Compound & Symmetry & Theory & Result \\
\hline
MnTiO$_4$ & Cmmm & r2SCAN+U & mean linear thermal expansion at 300 K in the full quasi-harmonic approximation by r2SCAN+U 5.9 10⁻⁶/K; share of the positive part of the expansion at 300 K that modes with a negative Grüneisen parameter cancel, by r2SCAN+U 2 %; ratio of the lattice thermal conductivity to the linear expansion at 300 K in r2SCAN+U 4.21 MW/m \\
FeSbO4 & Cmmm & r2SCAN+U & mean linear thermal expansion at 300 K in the full quasi-harmonic approximation by r2SCAN+U 5.0 10⁻⁶/K; share of the positive part of the expansion at 300 K that modes with a negative Grüneisen parameter cancel, by r2SCAN+U 0.00 %; lowest thermal expansion in any direction at 300 K by r2SCAN+U 2.9 10⁻⁶/K; highest thermal expansion in any direction at 300 K by r2SCAN+U 7.6 10⁻⁶/K \\
Pb$_2$MoO$_4$ & P$\bar{4}$2$_1$c & r2SCAN+U & mean linear thermal expansion at 300 K in the full quasi-harmonic approximation by r2SCAN+U 6.9 10⁻⁶/K; share of the positive part of the expansion at 300 K that modes with a negative Grüneisen parameter cancel, by r2SCAN+U 2 % \\
Li$_7$V$_2$O$_6$F$_3$ & C2/m & r2SCAN+U & mean linear thermal expansion at 300 K in the full quasi-harmonic approximation by r2SCAN+U 26.7 10⁻⁶/K; share of the positive part of the expansion at 300 K that modes with a negative Grüneisen parameter cancel, by r2SCAN+U 0.00 % \\